Within PBEsol, Nb3ZrCN3 [Pm] (+2.4% biaxial strain in the (001) plane) is found to have a d_max from Zr to its first coordination shell of 2.311 Å and a strain perpendicular to the (001) plane of -1.335 %.
SrZrC2I2 [Cm] (+2.4% biaxial strain in the (001) plane) was studied in PBE+D3(BJ), where its d_max from Zr to its first coordination shell equals 2.696 Å and its strain perpendicular to the (001) plane equals -1.348 %.